Computed values

Task: estimate the RPBE ΔSCF on r²SCAN+rVV10 geometries result for a C atom (bonded to 3 H and O; one of 4 alike) of intact adsorbed Ti(OMe)4 on bare Cu(111) surface (adsorbed at a surface density of 1.14 × 10¹⁴ per cm²) (remark: not checked against measurements; the hole is probably overscreened in this small cell; a charge-transfer final state, so the main line may lie higher).
Answer: core-level C 1s binding-energy shift (relative to C bonded to 3 H and O in gaseous Ti(OMe)4, after adding the adsorbate-free surface's work function) -0.37 eV